1. AlFe3Ni4 (space group I4/mmm, no. 139): DFT (r2SCAN) mean Fe Bader volume 11.2 Å3, mean Ni Bader volume 13.0 Å3, mean Al Bader volume 5.4 Å3
2. HfTiIn2 (space group P4/mmm): DFT (r2SCAN) 11 component of the elastic stiffness tensor in Voigt notation 184 GPa, 12 component of the elastic stiffness tensor in Voigt notation 44.1 GPa, 13 component of the elastic stiffness tensor in Voigt notation 71.4 GPa, 33 component of the elastic stiffness tensor in Voigt notation 146 GPa, 44 component of the elastic stiffness tensor in Voigt notation 80.4 GPa, 66 component of the elastic stiffness tensor in Voigt notation 37.6 GPa
3. RbMgRuCl6 (space group P312): r2SCAN+rVV10 shifted to the HSE06 gap zero-frequency electronic refractive index 1.76, ε∞ 3.11, 589 nm refractive index 1.84, optical anisotropy Δn in the long-wavelength limit 0.037, birefringence at 589 nm 0.092, threshold energy for direct absorption of 1 per micrometer 2.20 eV
4. K2Dy(CO3)(PO4) (space group P21/m): r2SCAN shifted to the HSE06 gap refractive index along the b axis at 589 nm 1.51, index of refraction at 589 nm along a principal axis tilted 15° from a 1.56, refractive index (589 nm, 15° from c) 1.58
5. Hf2NiS4 (space group Cm, no. 8): DFT (r2SCAN) 46 component of the elastic stiffness tensor in Voigt notation -8.1 GPa
6. LuOI (space group P4/nmm): r2SCAN+rVV10 shifted to the HSE06 gap ordinary refractive index at 589 nm 2.28, refractive index for 589 nm light polarised parallel to the c-axis 2.13
7. WMo2Cr (space group P4mm): DFT (r2SCAN) distance between the nearest tungsten and chromium atoms 2.64 Å, distance between the nearest molybdenum and chromium atoms 2.65 Å, NN Mo–Mo separation 2.70 Å
8. AgAl4Ge3La2 (space group P-4m2, no. 115): DFT (r2SCAN) interband contribution to ε2 at 3 eV 19, interband contribution to ε2 at 5 eV 7.1